First-principles data

1. AlInB2PAs3 [Cm]: DFT (r2SCAN) (remark: doubtful: the cell and its end members may not have kept one structure) mixing energy relative to In2B2PAs3 and Al2B2PAs3 in the Cm structure -4.207 meV per atom